[r2SCAN with semicore states] In-Ga-O in the amorphous phase (In:Ga at. ratio 1:5), O atom (bonded to 2 In and 1 Ga at 1.88 to 2.20 Å), defect-free, quenched sample 6 (remark: such values missed their lab check; a learned potential made the glass): oxygen-17 quadrupolar coupling C_Q = 6.18 MHz
[DFT (r2SCAN)] Ga-Zn-O in the amorphous phase (Ga:Zn at. ratio 2:1), O atom (bonded to 2 Ga and 1 Zn; 3.50 Å from the defect) at interstitial H (charge +1; as a hydroxyl; nearest metals Zn at 2.3 Å, Ga at 2.4 Å, Ga at 2.9 Å, Zn at 3.0 Å and Ga at 3.1 Å) (remark: such values missed their lab check; a learned potential made the glass; includes a lasting rearrangement of the glass): oxygen-17 quadrupolar coupling C_Q = 5.87 MHz, η (EFG) = 0.62
[LAK on r2SCAN geometries] Ga-Zn-O in the amorphous phase (Ga:Zn at. ratio 1:1), O atom (bonded to 1 Ga and 2 Zn; 3.61 Å from the defect) at interstitial H (charge -1; as a hydroxyl; nearest metals Zn at 2.4 Å, Zn at 2.5 Å, Ga at 2.6 Å, Ga at 2.7 Å and Zn at 2.7 Å) (remark: such values missed their lab check; a learned potential made the glass; metals trap two of the electrons; includes a lasting rearrangement of the glass): oxygen-17 quadrupolar coupling C_Q = 4.97 MHz
[LAK on r2SCAN geometries] amorphous In-Ga-Zn oxide (In:Ga:Zn = 2:1:2), O atom (neighbours Ga at 1.84 Å (which has 4 O), Zn at 1.99 Å (3 O), In at 2.14 Å (5 O); 2.62 Å from the defect) at an O vacancy with one H 2.3 Å away (charge -1; as H on metal; the missing O was bonded to 2 In and 1 Zn; the metals nearest to the vacant site are In at 1.6 Å, In at 1.8 Å, Zn at 2.3 Å, Zn at 2.8 Å and Zn at 3.3 Å) (remark: such values missed their lab check; a learned potential made the glass; metals trap two of the electrons, and in HSE06 such forms are almost never as stable as charge +1): oxygen-17 quadrupolar coupling C_Q = 4.38 MHz, η (EFG) = 0.78
[LAK on r2SCAN geometries] Ga-Zn-O in the amorphous phase (Ga:Zn at. ratio 1:5), O atom (bonded to 1 Ga and 2 Zn; 2.87 Å from the defect) at an O vacancy holding one H (charge -1; as H on metal; the missing O was bonded to 1 Ga and 3 Zn; nearest metals Zn at 1.6 Å, Zn at 2.2 Å, Zn at 2.2 Å, Ga at 2.3 Å and Zn at 3.3 Å) (remark: such values missed their lab check; a learned potential made the glass; it may ionize in a larger cell; metals trap two of the electrons, and in HSE06 such forms are almost never as stable as charge +1): oxygen-17 quadrupolar coupling C_Q = 4.45 MHz
[DFT (r2SCAN)] amorphous Ga2O3 (a-Ga2O3), O atom (bonded to 3 Ga; 2.83 Å from the defect) at an O vacancy holding one H (charge +1; as H on metal; the missing O was bonded to 3 Ga; nearest metals Ga at 1.9 Å, Ga at 1.9 Å, Ga at 2.2 Å, Ga at 3.2 Å and Ga at 3.4 Å) (remark: such values missed their lab check; a learned potential made the glass): oxygen-17 quadrupolar coupling C_Q = 5.44 MHz, η (EFG) = 0.46
[DFT (r2SCAN)] amorphous InGaZnO4 (a-InGaZnO4), O atom (bonded to 2 In and 1 Ga; 3.16 Å from the defect) at interstitial H (charge +1; as a hydroxyl; nearest metals Ga at 2.3 Å, In at 2.5 Å, Zn at 2.5 Å, In at 2.8 Å and In at 3.4 Å) (remark: such values missed their lab check; a learned potential made the glass; includes a lasting rearrangement of the glass): oxygen-17 quadrupolar coupling C_Q = -5.02 MHz, η (EFG) = 0.63
[DFT (r2SCAN)] Ga-Zn-O in the amorphous phase (Ga:Zn at. ratio 5:1), O atom (bonded to 3 Ga; 3.53 Å from the defect) at interstitial H (charge -1; as a hydroxyl; nearest metals Ga at 2.4 Å, Ga at 2.6 Å, Zn at 2.7 Å, Ga at 3.0 Å and Ga at 3.2 Å) (remark: such values missed their lab check; a learned potential made the glass; metals trap two of the electrons; includes a lasting rearrangement of the glass): oxygen-17 quadrupolar coupling C_Q = 7.09 MHz, η (EFG) = 0.15